## AgAsBiLiO<sub>6</sub> [#146]
sX-LDA results
remark: doubtful: the cell and its end members may not have kept one structure
formation energy referenced to the C2 phases of Ag<sub>2</sub>BiAsO<sub>6</sub> and Li<sub>2</sub>BiAsO<sub>6</sub>: 16.04 meV per atom